{"compound": "H abstraction from NH3* to give NH2* and H* on Ru(10-15) bearing 1.8 PhEt per nm²", "system": "1.69 nm² cell, PhEt: ethylbenzene", "method": "harmonic transition-state theory on rev-vdW-DF2", "remark": "this method missed its lab check on clean surfaces' barriers; any barrier to entering the layer is left out", "log10(reaction probability per collision from the gas) at 300 °C, site blocking by the layer ignored": -1.8}